{"compound": "Ti2ZrN3", "space_group": "I4/mmm", "system": "Na at the Ti position (Na_Ti), 1 in 10", "method": "DFT (PBEsol)", "mean density of states in a window of roughly ±0.4 eV centred on EF [states/eV per atom]": 0.349}
{"compound": "Ge2Si(100) slab", "space_group": "C2/m", "system": "12.0 Å film, hydrogen-capped", "method": "HSE06@PBE", "EA [eV]": 3.19}
{"compound": "FeCoPd2(110) slab", "space_group": "Pmmm", "system": "4.4 Å film", "method": "PW91", "mean density of states in a window of roughly ±0.2 eV centred on EF [states/eV per atom]": 1.115, "DOS spin polarization near EF [%]": -70.58, "largest local magnetic moment (spin contribution) [μB]": 3.255}
{"compound": "ordered LiBr0.75Cl0.25", "space_group": "Pm-3m", "method": "DFT (PBE)", "cell length a [Å]": 5.426}
{"compound": "distorted perovskite CaHfS3", "method": "r2SCAN meta-GGA", "remark": "doubtful: it includes the strain energy of another functional's geometry", "enthalpy of formation [eV/atom]": -2.04}
{"compound": "Zr3Ru3VSi2(10-10) slab", "space_group": "P-62m", "system": "5.7 Å film", "method": "DFT (PBE)", "mean density of states in a window of roughly ±0.2 eV centred on EF [states/eV per atom]": 1.099}
{"compound": "alpha-CdSO4", "space_group": "Pmn2_1", "system": "In at the Cd position (In_Cd), 1 in 4", "method": "DFT (PBE)", "substitution energy E_sub [eV]": 0.83}
{"compound": "ordered In0.5Ga0.5Te", "space_group": "R-3m", "system": "neutral interstitial Ga (Ga_i), 28-atom cell, from the pure elements", "method": "r2SCAN meta-GGA", "formation energy [eV]": 1.02}